We ran LAK on r2SCAN geometries on a Ga atom (bonded to 5 O; 2.49 Å from the defect) at interstitial H (charge +1; as a hydroxyl; nearest metals Ga at 2.4 Å, Ga at 2.5 Å, Ga at 2.6 Å, Ga at 2.7 Å and Ga at 3.2 Å) in amorphous Ga2O3 (remark: such values missed their lab check; a learned potential made the glass; the sign means little, as η is near 1) and found that its quadrupole coupling C_Q of ⁷¹Ga is -16.3 MHz. We ran r²SCAN on a Ga atom (bonded to 4 O; 3.00 Å from the defect) at interstitial H (charge +1; as a hydroxyl; nearest metals Zn at 2.4 Å, Zn at 2.6 Å, Zn at 2.6 Å, Zn at 3.0 Å and Ga at 3.0 Å) in a-GaZnO (Ga:Zn = 1:5) (remark: such values missed their lab check; a learned potential made the glass) and found that its quadrupole coupling C_Q of ⁷¹Ga is -22.4 MHz and its field-gradient asymmetry η is 0.28. When a Ga atom (bonded to 6 O; 2.38 Å from the defect) at interstitial H (charge -1; as a hydroxyl; nearest metals Ga at 2.3 Å, Ga at 2.4 Å, In at 2.6 Å, Ga at 2.8 Å and Ga at 3.0 Å) in amorphous In-Ga oxide (In:Ga = 1:5) is calculated with HSE06 on r2SCAN geometries (remark: such values missed their lab check; a learned potential made the glass; metals trap two of the electrons, and in HSE06 such forms are almost never as stable as charge +1), the quadrupole coupling C_Q of ⁷¹Ga is 10.7 MHz. We ran LAK on r2SCAN geometries on a Ga atom (bonded to 6 O; 3.51 Å from the defect) at an O vacancy holding one H (charge -1; as H on metal; the missing O was bonded to 1 In, 1 Ga and 1 Zn; nearest metals Ga at 1.8 Å, Zn at 2.1 Å, In at 2.6 Å, Zn at 2.7 Å and Zn at 3.3 Å) in am-InGaZnO4 (remark: such values missed their lab check; a learned potential made the glass; it may ionize in a larger cell; metals trap two of the electrons, and in HSE06 such forms are almost never as stable as charge +1; includes a lasting rearrangement of the glass) and found that its quadrupole coupling C_Q of ⁷¹Ga is 17.5 MHz.